First-principles data

- CH3OH adsorbed on Co/Si-terminated CoSi2(110): detailed balance with unit sticking on r2SCAN+rVV10//rev-vdW-DF2 (remark: the same calculation in rev-vdW-DF2 missed its lab check on binding energies) log10 of the desorption rate constant in s⁻¹ at 200 °C 8.5, log10 of the desorption rate constant in s⁻¹ at 300 °C 9.8, log10 of the desorption rate constant in s⁻¹ at 400 °C 10.6